AuSbO4 (C2/c, No. 15) / PBE (remark: doubtful) / effective mass of electrons: 0.88 m0